{"formula": "AlCu", "sg": "#187", "case": "(0001) in-plane biaxial strain of +2.4%", "xc": "EAM (force field)", "remark": "doubtful: it relaxed to a cell whose proportions differ from the given one's by over 8%", "lowest ω_opt(Γ) (< 0 if imaginary) [cm^-1]": 131.3}
{"formula": "TiSnSe4", "case": "two-dimensional structure, -0.75% in-plane biaxial strain", "xc": "PET-OMat-S (machine-learned potential)", "lowest ω_opt(Γ) (< 0 if imaginary) [cm^-1]": -86.49}